Simulation summary

compound  symmetry  system  method  calculated bandgap energy [eV]
cubic K₃RbNa₄Se₄  P-43m, cubic  -  GGA-PBEsol  1.98
monoclinic ordered GaP₀.₆₂₅As₀.₃₇₅  Pm, monoclinic  +1.5% biaxial strain in the (100) plane, other dimensions held  HSE06@PBE  1.49